compound  case  theory  minimum bond length from adsorbed-species nitrogen to surface rhodium [Å]  adsorbate C–N bond length [Å]  nitrogen–nitrogen bond length in the adsorbate [Å]
(CH3)2NNH2 adsorbed on the (111) surface of rhodium precovered with 1.3 hfac per nm²  1.57 nm² cell, hfac: hexafluoroacetylacetonate  rev-vdW-DF2  2.11  1.48  1.49